Calculated properties

* bare MgO(100), surface Mg atom (bonded to 5 O, and to O of the adsorbate; 0.1 Å above the adsorbate-free surface's top heavy atom) beside intact adsorbed iPrOH, coverage 0.71 per nm²: PBEsol ΔSCF on r2SCAN+rVV10 geometries (remark: its calibration, in a metal, may not carry over) core-level Mg 2p3/2 binding energy (from the vacuum level of the adsorbate-free surface, calibrated to one measured line) 53.54 eV